Ta_C in 3C-SiC in #216 (relaxed off-site Ta, interstitial–vacancy-like configuration, defect charge +3) was studied in HSE06, where its distance r(Ta–C) to the 3 nearest C atoms adjacent to Ta or to its site before relaxation equals 2.10 Å, its Ta–C stretching force constant for the 3 nearest C atoms among the neighbors of Ta and of its initial site equals 12.3 eV/Å², its distance r(Ta–Si) to the 3 nearest Si atoms adjacent to Ta or to its site before relaxation equals 2.33 Å, its Ta–Si stretching force constant for the 3 nearest Si atoms among the neighbors of Ta and of its initial site equals 19.1 eV/Å², its tantalum–silicon separation for the 4th closest Si in the combined coordination environment of Ta and its unrelaxed site equals 3.15 Å and its radial force constant for the 4th shortest Ta–Si contact (counting Si atoms neighbouring Ta or its unrelaxed site) equals 0.1 eV/Å².